With HSE06 on r2SCAN geometries, we obtain for an O atom (bonded to 1 In and 2 Ga at 1.89 to 2.17 Å) in amorphous InGaZnO4 cooled from the melt at 3 K/ps (undefected host, quenched structure no. 3) (remark: such values missed their lab check; a learned potential made the glass) a C_Q (e²qQ/h) of ¹⁷O of 5.34 MHz.

Calculations on an O atom (bonded to 4 In at 2.09 to 2.25 Å) in a-In–Ga–Zn–O with cation ratio In:Ga:Zn = 5:1:3 (undefected host, quenched structure no. 1) with HSE06 on r2SCAN geometries (remark: such values missed their lab check; a learned potential made the glass) yield a C_Q (e²qQ/h) of ¹⁷O of -1.98 MHz.

With r2SCAN, we obtain for an O atom (bonded to 1 In, 1 Ga and 1 Zn at 1.89 to 2.08 Å) in a-In–Ga–Zn–O with cation ratio In:Ga:Zn = 1:1:2 (undefected host, quenched structure no. 5) (remark: such values missed their lab check; a learned potential made the glass; the sign means little, as η is near 1) a C_Q (e²qQ/h) of ¹⁷O of 4.22 MHz and a η (EFG) of 0.95.

Calculations on an O atom (bonded to 2 Ga and 1 Zn; 2.91 Å from the defect) at interstitial H (charge -1; as a hydroxyl; nearest metals Zn at 2.5 Å, Zn at 2.5 Å, In at 2.6 Å, In at 2.9 Å and In at 3.0 Å) in a-In–Ga–Zn–O with cation ratio In:Ga:Zn = 4:2:3 with r2SCAN (remark: such values missed their lab check; a learned potential made the glass; it may ionize in a larger cell; metals trap two of the electrons, and in HSE06 such forms are almost never as stable as charge +1) yield a C_Q (e²qQ/h) of ¹⁷O of 5.58 MHz and a η (EFG) of 0.60.

With LAK on r2SCAN geometries, we obtain for an O atom (bonded to 3 In and 1 Zn; to 2 In and 1 Zn without the defect; 3.03 Å from the defect) at interstitial H (charge -1; as a hydroxyl; nearest metals In at 2.6 Å, In at 2.6 Å, Zn at 2.7 Å, In at 2.7 Å and In at 2.9 Å) in amorphous In-Zn oxide (In:Zn = 1:1) (remark: such values missed their lab check; a learned potential made the glass; it may ionize in a larger cell; metals trap two of the electrons, and in HSE06 such forms are almost never as stable as charge +1) a C_Q (e²qQ/h) of ¹⁷O of 1.68 MHz.

Calculations on an O atom (bonded to 3 Ga; 2.89 Å from the defect) at interstitial H (charge -1; as H on metal; nearest metals Ga at 1.6 Å, Ga at 2.8 Å, Ga at 2.9 Å, Ga at 3.0 Å and Ga at 3.2 Å) in non-crystalline Ga2O3 with HSE06 on r2SCAN geometries (remark: such values missed their lab check; a learned potential made the glass; usually not the lowest form at this charge) yield a C_Q (e²qQ/h) of ¹⁷O of 5.01 MHz.